{"compound": "monoclinic SrCu3", "space_group": "C2/m, no. 12", "system": "neutral Cu monovacancy (V_Cu) (site 4 of 4), 36-site supercell", "method": "hybrid DFT (HSE06)", "density of states N(E) averaged over approximately E_F ± 0.4 eV [states/eV per atom]": 0.364}